DFT results

At the r2SCAN level, orthorhombic BaCuZn₂ [Cmcm] (+2% isotropic strain within the (100) plane) shows a strain energy of 4.317 meV per atom and an avg. in-plane stress (+ = tension) of 1.492 GPa.

At the rev-vdW-DF2 level, Sb2SSeTe [C2/m] (-1% biaxial strain in the (100) plane) shows a strain energy of 1.571 meV per atom and an avg. in-plane stress (+ = tension) of -0.879 GPa.

According to PET-MAD-S 1.6 (machine-learned potential), orthorhombic AgAlCuNi [Pmmm] (under biaxial strain of +3% in the (001) plane, other dimensions fixed) has a strain energy of 20.95 meV per atom and an avg. in-plane stress (+ = tension) of 7.949 GPa.

At the r2SCAN level, Si [Ia-3] (+1.2% uniaxial strain along [001]) shows a strain energy of 1.439 meV per atom and a σ (uniaxial, tension positive) of 2.144 GPa.

At the EAM (force field) level, Ta2Ni3 [P4/nmm] (-1% biaxial strain in the (001) plane) (remark: doubtful: it relaxed to a cell whose proportions differ from the given one's by over 8%) shows a strain energy of 0.864 meV per atom and an avg. in-plane stress (+ = tension) of -1.013 GPa.

At the MS0 level, stannite copper cadmium tin sulfide (+1% strain along [100], no Poisson relaxation) shows a strain energy of 0.107 meV per atom and a σ (uniaxial, tension positive) of 1.006 GPa.

According to PET-MAD-S 1.6 (machine-learned potential), trigonal BaBr₆LaNa [P3] (-0.5% isotropic strain within the (0001) plane) has a strain energy of 0.208 meV per atom and an avg. in-plane stress (+ = tension) of -0.218 GPa.

At the r2SCAN level, rhombohedral CdCN₂ (cadmium cyanamide) [R3̄m] (sheared by +1.2% between the [112̄0] and [0001] axes) shows a strain energy of 0.109 meV per atom and a shearing stress (τ) of 0.123 GPa.